Calculated properties

According to r2SCAN+rVV10, TiWSeTe3 (space group P3m1) (remark: without LO-TO splitting) has a highest Γ-point phonon frequency of 298 1/cm.

At the hybrid DFT (HSE06) level, Bi2Sb4O8S (space group P-1) (remark: without LO-TO splitting) shows a highest Γ-point phonon frequency of 748 1/cm.

According to PET-OMAD-S (machine-learned potential), CaPbC4N4S4 (space group C2) (remark: without LO-TO splitting) has a highest Γ-point phonon frequency of 2040 1/cm.

At the SevenNet-l3i5 (machine-learned potential) level, Ag2ZnPbTe4 (space group I-4) (remark: without LO-TO splitting) shows a highest Γ-point phonon frequency of 157 1/cm.

According to PET-OMAD-S (machine-learned potential), ZrGe2O6 (space group P-31m) (remark: without LO-TO splitting) has a highest Γ-point phonon frequency of 741 1/cm.

At the PET-MAD-S 1.6+D3(BJ) (machine-learned potential) level, HfSi2GeO8 (space group Immm) (remark: without LO-TO splitting) shows a highest Γ-point phonon frequency of 943 1/cm.

According to DFT (PBEsol), LaNi2B2C (space group I4/mmm) (on the lattice of LaIr2B2C) (remark: without LO-TO splitting) has a highest Γ-point phonon frequency of 1130 1/cm.

According to HSE06+D3(BJ), PtNO2F6 (space group Cmmm) (remark: doubtful: it relaxed to a cell whose proportions differ from the given one's by over 8%; without LO-TO splitting) has a highest Γ-point phonon frequency of 2520 1/cm.